First-principles data

r2SCAN ΔSCF predicts that a Ga atom (neighbours O at 1.88, 1.90, 1.97 and 2.12 Å; H at 1.66 Å; nearest metal Zn at 2.74 Å; 1.66 Å from the defect) at interstitial H (charge -1; as H on metal; nearest metals Ga at 1.7 Å, Zn at 1.8 Å, Zn at 2.7 Å, Ga at 3.0 Å and Ga at 3.1 Å) in amorphous mixed oxide of indium, gallium and zinc in the atomic proportions 2:2:1 (remark: not checked against measurements; a learned potential made the glass; usually not the lowest form at this charge; without the cell's charged background, about 0.2 eV higher per unit of positive charge) has a Ga 2p core-level shift (CLS) from the mean Ga binding energy in the pristine film of -0.17 eV. HSE06 ΔSCF predicts that a Ga atom (bonded to 4 O at 1.88 to 2.15 Å and 1 N at 2.04 Å; bonded to the added N; 1.1 Å into the amorphous InGaZnO4 from the interface) at an O vacancy with added N (charge +1; 0.1 Å into the amorphous InGaZnO4 from the interface) in a stack of amorphous Al2O3 on amorphous InGaZnO4 (remark: atoms' shifts narrowly missed their lab check; one small model of the interface; includes a wider rearrangement of the stack) has a Ga 2p XPS peak shift toward higher binding energy from the average position inside the amorphous InGaZnO₄ before the defect is introduced of 0.49 eV.